With HSE06, we obtain for polar Pca2₁ ZrO2 containing Gd on 12.5% of cation sites together with compensating O-site vacancies on 3.12% of O sites (zero stress, one Zr28Gd4O62 special quasirandom structure (SQS)) (remark: not checked against measurements; a more distorted form of the stress-free polar phase is lower; 4f levels left out) a computed band gap (counting any defect levels) of 5.1 eV.

With r2SCAN+rVV10, we obtain for rocksalt-structured AlN with 4.17% of its cation sites taken by Ca and 4.17% by Ti (zero stress, one Al44Ca2Ti2N48 special quasirandom structure (SQS)) (remark: the same calculation in HSE06 missed its lab check) a computed band gap (counting any defect levels) of 1.9 eV.

With LDA, we obtain for the perovskite polymorph of SrTiO3 ((110) film clamped to the lattice of CaRuO3, space group Imma) (remark: not checked against measurements) a computed band gap of 2.0 eV.

Calculations on the rutile phase of TiO2 ((101)-oriented film strained by 50% of its lattice mismatch with RhO2, P21/c phase) with r2SCAN+rVV10 (remark: not checked against measurements) yield a computed band gap of 2.2 eV.

With r2SCAN+rVV10, we obtain for wz-GaN:Zn,Si with 8.33% Zn and 8.33% Si as percentages of all cation sites ((0001) thin film under +2% biaxial strain, one quasirandom Ga40Zn4Si4N48 supercell) (remark: the same calculation in HSE06 missed its lab check) a computed band gap (counting any defect levels) of 1.9 eV.

Calculations on polar Pca2₁ ZrO2 containing Ca on 6.25% of cation sites together with compensating O-site vacancies on 3.12% of O sites (zero stress, single Zr30Ca2O62 SQS cell, homogeneous polarization switching with polar and spacer layers interchanged) with HSE06 on r2SCAN+rVV10 geometries (remark: the polar phase is strongly distorted; includes an atom's hop to another site) yield a computed band gap (at the transition state) of 5.2 eV.

Calculations on wurtzite GaN with 16.7% In on the cation sublattice ((0001) thin film under +2% biaxial strain, one quasirandom Ga40In8N48 supercell) with HSE06 on r2SCAN+rVV10 geometries (remark: this method missed its lab check) yield a computed band gap (counting any defect levels) of 2.4 eV.

With HSE06 on r2SCAN+rVV10 geometries, we obtain for 5L WS2 (AbA BcB AbA CaC AcA) (stacking listed bottom to top, anions in uppercase) (remark: not checked against measurements) a computed band gap of 1.7 eV.

Calculations on vacancy-compensated layered hexagonal AlN (buckling fixed at zero, 18.8 cation% Ca, 6.25% of N sites vacant) (zero stress, one Al39Ca9N45 special quasirandom structure (SQS)) with HSE06 on r2SCAN+rVV10 geometries (remark: this method missed its lab check) yield a computed band gap (counting any defect levels) of 1.6 eV.

With HSE06 on r2SCAN+rVV10 geometries, we obtain for antipolar orthorhombic (Pbca) HfO2 with Si on 12.5% of the cation sites, with the dopants clustered on neighbouring sites (σ = 0, Hf28Si4O64 supercell) (remark: not checked against measurements) a computed band gap (counting any defect levels) of 5.5 eV.

Calculations on the perovskite polymorph of GdScO3 (epitaxial (001) film, -3% in-plane biaxial strain, P21/m symmetry) with HSE06 on r2SCAN+rVV10 geometries (remark: not checked against measurements; 4f levels left out) yield a computed band gap of 6.1 eV.

With HSE06 on r2SCAN+rVV10 geometries, we obtain for HfO2 (polar orthorhombic, No. 29) doped with La and Ta on 12.5% and 12.5% of the cation sites respectively (0 GPa, one Hf24La4Ta4O64 quasirandom supercell, spatially uniform +P to −P switching, tetragonal pathway) (remark: the polar phase is strongly distorted; the tetragonal structure is no minimum here, so the path may pass by others) a computed band gap (at the transition state) of 5.3 eV.

With HSE06 on r2SCAN+rVV10 geometries, we obtain for polar orthorhombic (Pca21) Hf0.5Zr0.5O2 with Be on 3.12% of the cation sites and compensating vacancies on 1.56% of the O sites (stress-free, one quasi-random Zr16Hf15BeO63 cell, lowest unconstrained path found for polarization reversal in 32 formula units) a computed band gap (at the transition state) of 5.5 eV.

Calculations on vacancy-compensated Mg-doped HfO2 (monoclinic, P21/c) with 6.25% Mg on cation sites and 3.12% vacancies on O sites (epitaxially strained to the (111) plane of the polar phase at +2% biaxial strain, in its own lowest-energy orientation, single Hf30Mg2O62 SQS) with HSE06 on r2SCAN+rVV10 geometries (remark: not checked against measurements) yield a computed band gap (counting any defect levels) of 5.4 eV.

With HSE06, we obtain for polar o-phase (Pca21) Hf0.5Zr0.5O2 containing uncompensated O vacancies at a site concentration of 6.25% (zero stress, one Hf16Zr16O60 special quasirandom structure (SQS)) (remark: not checked against measurements) a computed band gap (counting any defect levels) of 2.1 eV.

Calculations on O-deficient t-Hf0.5Zr0.5O2 (P42/nmc) with 1.56% of O sites vacant and uncompensated (zero stress, one Hf16Zr16O63 special quasirandom structure (SQS)) with LDA (remark: not checked against measurements) yield a computed band gap (counting any defect levels) of 1.2 eV.